Computed values

Within SevenNet-0 (machine-learned potential), tetragonal Ag6MgTa in P4/mmm, no. 123 is found to have a ΔH_f of 0.12 eV/atom. VB2 in R-3m was studied in rMS-RPBEl, where its ΔH_f equals -0.63 eV/atom. In experiments on VB2 (P6/mmm), the formation enthalpy is -203.76 kJ/mol (298 K). rhombohedral Al3La4 in R-3, no. 148 was studied in DFT (PBEsol), where its ΔH_f equals -0.27 eV/atom. Sn3ZnTe4 in R-3m was studied in PET-MAD-S 1.6 (machine-learned potential), where its ΔH_f equals -0.26 eV/atom.